At the LAK on r2SCAN geometries level, an O atom (bonded to 1 Ga and 3 Zn; 3.26 Å from the defect) at interstitial H (charge +1; as a hydroxyl; nearest metals Zn at 2.3 Å, Zn at 2.5 Å, Ga at 2.5 Å, In at 2.9 Å and Ga at 3.0 Å) in amorphous In-Ga-Zn oxide (In:Ga:Zn = 1:1:2) (remark: such values missed their lab check; a learned potential made the glass) shows an oxygen-17 quadrupolar coupling C_Q of 2.60 MHz.
At the binary-encounter-Bethe (BEB) theory on Hartree-Fock orbitals with an ωB97M-V threshold level, gaseous Ti(vinyl)Cl3 (name: trichloro(vinyl)titanium) (remark: not checked against measurements; Hartree-Fock's electronic state may differ from DFT's) shows a total electron-impact ionization cross section at 100 eV of 15.9 Å², a total electron-impact ionization cross section at 200 eV of 12.5 Å², a total electron-impact ionization cross section at 500 eV of 7.33 Å² and a total electron-impact ionization cross section at 1000 eV of 4.44 Å².
At the ωB97M-V//PBE0-D3(BJ) level, the gas-phase reaction NbOI3 → NbOI2 + I (remark: not checked against measurements; unsure, as CCSD(T) disagrees) shows a bond dissociation enthalpy (BDE) at 298 K of 267.6 kJ mol⁻¹, a reaction Gibbs free energy at 298 K and 1 bar of 223 kJ mol⁻¹, a reaction Gibbs free energy at 500 K and 1 bar of 192 kJ mol⁻¹ and a reaction Gibbs free energy at 700 K and 1 bar of 161 kJ mol⁻¹.
At the DFT (r2SCAN) level, the asymmetric 43.2° grain boundary (5 -8 4)/(-10 -2 1) (Σ35) in fcc Ir shows an excess volume per unit area of 0.39 angstrom and a minimum Ir-Ir distance of 2.42 angstrom.